Crystal; Symmetry; Method; Remark; Bulk modulus [GPa]
AlTiSc2; Fm-3m; HSE06; doubtful; 77